clean RuAl(110), surface Ru atom (bonded to 6 Al and 4 Ru, and to N of the adsorbate; 0.2 Å above the adsorbate-free surface's top heavy atom) beside reacted SiMe3(NHSiMe3) (split into C5H16NSi2 (on Ru) and CH3 (on Ru)), coverage 1.00 per nm² by r²SCAN ΔSCF on r²SCAN+rVV10 geometries (remark: its lab check passed, but had no case like this; other products may be lower) → Ru 3d5/2 core-level shift with respect to the substrate line 0.25 eV, initial-state contribution to the substrate-referenced ruthenium 3d5/2 binding-energy shift 0.32 eV, Ru 3d5/2 core-level shift from the substrate line (final-state part only) -0.07 eV